NbOs3 in Pm-3m was studied in N12 (remark: without LO-TO splitting), where its highest zone-center phonon equals 182 cm⁻¹.
Hg2 Pb1 Te4 Zn1 in P-4m2, #115 was studied in HSE, where its theoretical band gap equals 0.79 eV.
ordered Mg0.75Zn0.25Te in P-43m, #215 (+1.5% isotropic strain within the (111) plane) was studied in PET-OMAD-S (machine-learned potential), where its volume equals 32.5 Å³ per atom.
N1 O1 Ta1 in I41md, #109 (-1.5% isotropic strain within the (001) plane) was studied in HSE, where its theoretical band gap equals 2.81 eV. When unstrained N1 O1 Ta1 (P21/c) is measured, the band gap is 2.5 eV (approximate value).
Within PET-MAD-S 1.6+D3(BJ) (machine-learned potential), CsSiSe3 in P-1 (remark: without LO-TO splitting) is found to have a highest zone-center phonon of 482 cm⁻¹.
Within AM05+SOC, Ni3Sn-type MoRh3 (remark: doubtful: it includes the strain energy of another functional's geometry) is found to have a formation energy of -0.26 eV per atom.
As2 Cs1 Rb1 Sr2 in P4mm, #99 was studied in PET-MAD-S 1.6 (machine-learned potential), where its formation energy equals -1.00 eV per atom.
weberite-type La3TaO7 (-2% strain applied along the [010] axis) was studied in r2SCAN0+SOC, where its theoretical smallest direct gap equals 6.033 eV. When unstrained La3TaO7 (orthorhombic weberite, Cmcm) is measured, the band gap is 4.6 eV.
Al4P2AsSb in Pmm2 was studied in GGA-PBEsol, where its lowest optical phonon at the zone centre (negative if imaginary) equals 67.16 cm⁻¹.
Within GGA-PBEsol, Cs1 Hg1 Na1 Se2 in I-4m2, #119 is found to have a lowest optical phonon at the zone centre (negative if imaginary) of 42.95 cm⁻¹.
Cl4 Se1 W1 in P-1, #2 was studied in HSE06+D3(BJ), where its electron effective mass equals 2.84 electron masses.
Within HSE, Au1 Ba2 Cu1 O4 in P4/mmm, #123 (-1% isotropic strain within the (100) plane) is found to have a density of states within about 0.2 eV of the Fermi level of 0.203 states/eV per atom, a largest spin moment on one atom of 0.618 μB, an energy relative to the unstrained cell of -7.993 meV/atom and a mean in-plane stress, positive in tension of -1.734 GPa.